DFT results

Task: estimate the DD-PBE0 on HSE06 geometries result for yttrium-site zirconium (Zr_Y) in cubic yttrium(III) oxide (charge 0, spin 1/2, on the Y site with 6 O at a mean 2.28 Å, about C3 symmetry, nucleus: Y with 6 O at 2.25 to 2.32 Å, 3.5 Å from the atom with the most spin, mean of 3 alike) (remark: hardly checked against measurements for such a metal; the isotropic part lacks core polarization).
Answer: isotropic ⁸⁹Y hyperfine coupling a -3.14 MHz and axial ⁸⁹Y hyperfine coupling b (A∥ = a + 2b) -0.11 MHz

Task: estimate the PBEsol on HSE06 geometries result for an yttrium–hydrogen defect pair (Y_Al–Hᵢ) in α-aluminium oxide (charge 0, spin 1/2, about C1 symmetry, nucleus: Y with 6 O at 2.06 to 2.29 Å, part of the defect, 2.78 Å from the atom with the most spin) (remark: this charge is never the stable one; the isotropic part lacks core polarization).
Answer: isotropic ⁸⁹Y hyperfine coupling a 1.83 MHz and axial ⁸⁹Y hyperfine coupling b (A∥ = a + 2b) 0.04 MHz